First-principles data

At the DFT (r2SCAN) level, KBa7Sr7Gd(O2)16 (No. 1) shows a shear modulus of 32 GPa and a Young's modulus of 84 GPa. At the DFT (r2SCAN) level, Ca3Zn4 (No. 71) shows a volume of 24.3 Å³ per atom. At the DFT (PBEsol) level, CrNbN (P4/nmm) shows a surface energy of the lowest termination of the easiest face of 1.19 J/m² and a work function of the lowest termination of the easiest face of 2.75 eV. According to DFT (r2SCAN), Ta2WRe4Al (No. 139) has a net magnetic moment of 0.00 μB per atom. According to hybrid DFT (HSE06), AgZnSiO2(BO3) (No. 82) has a calculated least direct gap of 3.91 eV. According to r²SCAN+rVV10, VO2Br (No. 11) has a bulk modulus of 27 GPa. At the r²SCAN+rVV10 level, CdAl6As4Se4 (No. 216) shows a formation energy of -0.70 eV per atom. According to DFT (r2SCAN), Zr4C3Bi2 (No. 164) has a density of 8.06 g/cm³, a cohesive energy of 6.40 eV/atom and a states at Fermi level of 0.178 per eV per atom.